Simulation summary

Calculations on an oxygen–gallium divacancy ($\mathrm{V_{O}}$–$\mathrm{V_{Ga}}$) in β-gallium oxide (charge 0, spin 1/2, on the Ga site with 4 O at a mean 1.84 Å and the O site with 3 Ga at a mean 1.91 Å, about Cs symmetry, nucleus: O with 4 Ga at 1.89 to 2.14 Å, 2.71 Å from the atom with the most spin, mean of 2 alike) with HSE06 yield a spin-up minus spin-down p occupation in the atom's PAW sphere of 0.019 electrons.